Computed values

a-SiC:H (42 at.% H, Si₄₀C₄₄H₆₀), reaction Si-C + H2S → Si-SH + H-C of one molecule with one Si-C bond, arithmetic mean across 3 typical bonds; r2SCAN on r2SCAN+rVV10 geometries (remark: the same calculation in r2SCAN+rVV10 missed its lab check on reaction energies; the glass is a bond-switching model; many such bonds gave no path); ΔE_rxn (vs. free molecule + empty glass, negative = favourable) 2.16 eV
amorphous phase of CaMgSi₂O₆, reaction Si-O + HF → Si-F + H-O of one molecule with one Si-O bond, one representative site: d(Si–O) = 1.67 Å, attacked Si neighbors 4 O, leaving O neighbors 2 Si + 1 Ca, ∠Si–O–X = 88°, 111° from this bond; rev-vdW-DF2 on r2SCAN+rVV10 geometries (remark: the same calculation in r2SCAN+rVV10 missed its lab check on reaction energies; a learned potential made the glass; other bonds change too; the search is unsure in glasses with a metal); ΔE_rxn (vs. free molecule + empty glass, negative = favourable) -0.13 eV